Within G0W0 from r2SCAN, before the exciton, LiYS2 (R-3m) is found to have a theoretical G₀W₀ quasiparticle gap (excitonic effects neglected) of 3.58 eV.
LiSi2N3 (Cmc21) was studied in G0W0 from r2SCAN, before the exciton, where its theoretical G₀W₀ quasiparticle gap (excitonic effects neglected) equals 7.43 eV.
Within G0W0 from r2SCAN, before the exciton, monoclinic disodium tellurite (P2_1/c, monoclinic) is found to have a theoretical G₀W₀ quasiparticle gap (excitonic effects neglected) of 5.56 eV.
Within G0W0 from r2SCAN, before the exciton, double perovskite calcium orthotellurate is found to have a theoretical G₀W₀ quasiparticle gap (excitonic effects neglected) of 6.41 eV.
beta-tellurium trioxide was studied in G0W0 from r2SCAN, before the exciton, where its theoretical G₀W₀ quasiparticle gap (excitonic effects neglected) equals 3.47 eV.
Within G0W0 from r2SCAN, before the exciton, cubic Ca3CdTe4 (P-43m, cubic) is found to have a theoretical G₀W₀ quasiparticle gap (excitonic effects neglected) of 3.52 eV.
orthorhombic PbBiO2Cl (Cmcm, orthorhombic) was studied in G0W0 from r2SCAN, before the exciton, where its theoretical G₀W₀ quasiparticle gap (excitonic effects neglected) equals 3.49 eV.
Within G0W0 from r2SCAN, before the exciton, orthorhombic Sc3BO6 (Pnma, orthorhombic) is found to have a theoretical G₀W₀ quasiparticle gap (excitonic effects neglected) of 7.04 eV.
Within G0W0 from r2SCAN, before the exciton, CaMg2N2 (P-3m1) is found to have a theoretical G₀W₀ quasiparticle gap (excitonic effects neglected) of 3.77 eV.
Within G0W0 from r2SCAN, before the exciton, triclinic TeSO5 (P-1, triclinic) is found to have a theoretical G₀W₀ quasiparticle gap (excitonic effects neglected) of 5.84 eV.
Within G0W0 from r2SCAN, before the exciton, Nowotny–Juza lithium zinc phosphide is found to have a theoretical G₀W₀ quasiparticle gap (excitonic effects neglected) of 2.06 eV.
Within G0W0 from r2SCAN, before the exciton, hexagonal Zn2Ti3O8 (P6_3mc, hexagonal) is found to have a theoretical G₀W₀ quasiparticle gap (excitonic effects neglected) of 4.43 eV.
cubic perovskite BZO was studied in G0W0 from r2SCAN, before the exciton, where its theoretical G₀W₀ quasiparticle gap (excitonic effects neglected) equals 5.16 eV.
Within G0W0 from r2SCAN, before the exciton, InAl2N3 (Cmc21) is found to have a theoretical G₀W₀ quasiparticle gap (excitonic effects neglected) of 3.96 eV.